{"compound": "Ca3Ge2P8Sn6Sr", "space_group": "R-3m, rhombohedral", "method": "DFT (r2SCAN)", "mean surface energy of the equilibrium shape [J/m²]": 0.28, "share of the equilibrium shape on its main form of face [%]": 52, "flatness of the equilibrium shape": 2.14, "elongation of the equilibrium shape": 1, "sphericity of the equilibrium shape": 0.77, "formation energy of a 5 nm particle [eV per atom]": -0.496}
{"compound": "Be7Hg32RhSe40", "space_group": "P-4, tetragonal", "method": "r2SCAN+rVV10", "bulk modulus [GPa]": 57}